Calculated properties

Calculations on La2Ni11Al6 (R-3m) with r²SCAN yield a net spin moment of 0.00 μ_B/atom.